Simulation summary

When Fe substituting for Ni (next to 6 Co, 4 Cr and 2 Ni) in Cr2Co3Ni3 [Pmmm] (1 in 12) is calculated with DFT-r2SCAN (remark: doubtful: the cells may be in different spin or electronic states, so their differences needn't come from the stated change), the density of states within about 0.4 eV of the Fermi level is 1.176 states/eV per atom, the spin polarisation near the Fermi level is 25.68 % and the net spin moment of the cell is 33.22 μB.
We ran r²SCAN+D3(BJ) on a neutral Te-on-S antisite (site 3 of 3) in Mo3ReS6Te2 [Pmm2] (24-atom cell) and found that its density of states within about 0.4 eV of the Fermi level is 0.224 states/eV per atom.
When a neutral Ge interstitial (Ge_i) in monoclinic Ge9C [Cm] (supercell size: 30 atoms) is calculated with DFT-HSE06, the density of states within about 0.4 eV of the Fermi level is 0.087 states/eV per atom.
When a neutral Si monovacancy (V_Si) (8-fold site) in tetragonal Rh4SrSi3 [P4/mmm] (supercell size: 32 atoms) is calculated with HSE12s, the density of states within about 0.4 eV of the Fermi level is 0.311 states/eV per atom.
When Au substituting for Ni in HfCoNi4 [F-43m] (1 in 16) is calculated with DFT-HSE06, the density of states within about 0.4 eV of the Fermi level is 0.398 states/eV per atom, the spin polarisation near the Fermi level is -21.90 %, the net spin moment of the cell is 12.02 μB and the largest spin moment on one atom is 1.941 μB.
We ran DFT-r2SCAN on trigonal Zn2Au2Ca3Sb4 [P-3m1] and found that its density of states within about 0.4 eV of the Fermi level is 0.096 states/eV per atom.
We ran LDA (VWN) on Pt substituting for Co (site 1 of 8) in Rh5Co8Ni3 [P3m1] (12.5% Pt) and found that its density of states within about 0.4 eV of the Fermi level is 1.258 states/eV per atom, its spin polarisation near the Fermi level is -22.06 %, its net spin moment of the cell is 15.33 μB and its largest spin moment on one atom is 1.808 μB.
We ran WC on hexagonal AlNb4C3 [P63/mmc] and found that its density of states within about 0.4 eV of the Fermi level is 0.314 states/eV per atom.
When a neutral W-on-Se antisite (W_Se) (site 2 of 4) in trigonal W3NbSe4Te4 [P3m1] (supercell size: 36 atoms) is calculated with rev-vdW-DF2, the density of states within about 0.4 eV of the Fermi level is 0.360 states/eV per atom.
We ran optB88-vdW on Hf2CSi [P63/mmc] and found that its density of states within about 0.4 eV of the Fermi level is 0.342 states/eV per atom.
We ran r²SCAN+rVV10 on Pt substituting for Fe in ScFe4P2 [P42/mnm] (1 in 16) and found that its density of states within about 0.4 eV of the Fermi level is 0.543 states/eV per atom, its spin polarisation near the Fermi level is -33.36 %, its net spin moment of the cell is 37.46 μB and its largest spin moment on one atom is 2.752 μB.
We ran optPBE-vdW on Nb substituting for Ge in A15 Mo3Ge [Pm-3n] (25% Nb) and found that its density of states within about 0.4 eV of the Fermi level is 0.592 states/eV per atom.
When La-site Y (Y_La) in tetragonal RhLaP [I41md] (sublattice concentration 1/10) is calculated with DFT-HSE06, the density of states within about 0.4 eV of the Fermi level is 0.394 states/eV per atom.
When Mn-site In (In_Mn) in L12 Ni3Mn [Pm-3m] (sublattice concentration 1/8) is calculated with TM, the density of states within about 0.4 eV of the Fermi level is 0.899 states/eV per atom, the spin polarisation near the Fermi level is -2.49 %, the net spin moment of the cell is 37.5 μB and the largest spin moment on one atom is 3.387 μB.
When Ta substituting for Y in ThSi2-type YSi2 [I41/amd] (1 in 10) is calculated with DFT-PBEsol, the density of states within about 0.4 eV of the Fermi level is 0.431 states/eV per atom.
When a neutral Ir vacancy in Y2Ir3Rh [R-3m] (24-atom cell) is calculated with DFT-HSE06, the density of states within about 0.4 eV of the Fermi level is 0.493 states/eV per atom.